Au4CaMgY2 (R-3m), Ca-site Ti, on 1 of 4 sublattice sites by N12 => DOS near EF (about ±0.4 eV) 0.631 states/eV per atom
AuSiY (P63mc), Y-site Zr, on 1 of 8 sublattice sites by HISS (remark: doubtful) => DOS near EF (about ±0.4 eV) 0.325 states/eV per atom
AgCo (P-6m2), Ag-site Zn (next to 9 Ag and 3 Co), on 1 of 27 sublattice sites by PBEsol => DOS near EF (about ±0.4 eV) 0.787 states/eV per atom, degree of spin polarisation around EF -55.63 %, net spin magnetization integrated over the cell 45.7 μ_B, maximum local spin moment 1.780 μ_B
SrRh6SiAs3 (P-6m2) by rev-vdW-DF2 => DOS near EF (about ±0.4 eV) 0.460 states/eV per atom